DFT results

benzaldehyde adsorbed on Ru(0001), with a quarter layer of O in hcp hollows (2×2), coverage 0.99 per nm², intact by vdW-DF2 (remark: a bond of the surface opens) → shortest bond from adsorbate O to surface Ru 2.13 Å